First-principles data

formula  space group  case  theory  theoretical bandgap energy [eV]  measured
vanadium molybdenum oxide (VMoO5)  Cm  (0 1 0)-oriented surface, slab thickness = 3.7 Å  PBEsol+DMFT  0.88  bulk VMoO5 (P4/n): optical gap = 0.9 eV (direct allowed plot, lower of two edges, photoacoustic spectroscopy)
L12 AuAg3  Pm-3m  -  WC  0.00  -
HfZrNb3MoN6  Amm2  -  HSE06  0.00  -
Pb7S3Se4(1 1 0) slab  C2/m  slab thickness = 8.3 Å  HSE06  1.61  -